Calculated properties

Compound & Symmetry & System & Functional & Result \\
\hline
SnZrHf₂Se₈ & P2/m, no. 10 & - & r2SCAN+D3(BJ) & density of states N(E) averaged over approximately E_F ± 0.4 eV 0.167 states/eV per atom \\
CuGe2P3 & Imm2 & neutral O interstitial, 30-atom cell & PBEsol & density of states N(E) averaged over approximately E_F ± 0.4 eV 0.114 states/eV per atom \\
Ti5Al & Cmmm & - & r²SCAN & density of states N(E) averaged over approximately E_F ± 0.4 eV 1.179 states/eV per atom; shear modulus (VRH average) 55.11 GPa; VRH Young's modulus 142.8 GPa; Poisson's ratio (Hill) 0.295; longitudinal wave velocity of the polycrystalline aggregate 6.585 km/s; v_t (polycrystal) 3.549 km/s \\
Nb2WReSe8 & Pmm2 & neutral Re-on-Nb antisite (site 2 of 2), 24-atom cell & LDA & density of states N(E) averaged over approximately E_F ± 0.4 eV 0.368 states/eV per atom; total spin magnetic moment of the cell 0.012 μB; highest spin magnetic moment among all atomic sites 0.001 μB \\